compound & symmetry & system & method & V/N [Å^3/atom] \\
\hline
K$_2$NiH$_4$ & #139 & - & r²SCAN & 17.2 \\
Ag3Au5Al6 & Amm2 & at 5 GPa & EAM (force field) & 16.6 \\
NaHg$_2$GaS$_4$ & #121 & +0.75% biaxial strain in the (001) plane & HSE06 & 24.7 \\
Hg$_2$Zn$_3$S$_3$Te$_2$ & #160 & - & r²SCAN & 25.7 \\
TiRu$_4$In & #216 & - & PET-OMat-S (machine-learned potential) & 15.9 \\
ZrS$_2$I$_2$ & #2 & +1.5% biaxial strain in the (001) plane & HSE06+D3 & 32.5 \\
MgZr$_2$Mo & #123 & - & GGA-PBEsol & 19.9 \\
C$_3$Si & #51 & - & r²SCAN & 8.0 \\